First-principles data

1. AlB2 (space group P6/mmm): DFT (PBEsol) density of states within about 0.2 eV of the Fermi energy 0.125 states/eV per atom
2. TaNbN (space group #156), Mo_Ta center, 1 in 9: DFT (PBEsol) density of states within about 0.4 eV of the Fermi energy 0.434 states/eV per atom
3. Ga2AlP2Sb (space group #156), (11-20) slab, 8.1 Å film: rSCAN CBM depth below vacuum 4.1 eV
4. cubic sodium bismuthide, (110) slab, 13.4 Å film: DFT (r2SCAN) ionization potential (IP) 3.5 eV